First-principles data

## BiNaFr2Br6 (Fm-3m), (110)-oriented surface
r2SCAN results
remark: may be polar
surface energy: 0.55 J/m2

## MgYbNa2S3 (Pnma), (101)-oriented surface
r2SCAN results
remark: may be polar
surface energy: 0.69 J/m2

## MoW2Si3 (P4/nmm), (001)-oriented surface
r2SCAN results
surface energy: 2.40 J/m2

## molybdenum(III) oxide (Mo2O3) (Pbcn), (100)-oriented surface
r2SCAN+U results
surface energy: 1.47 J/m2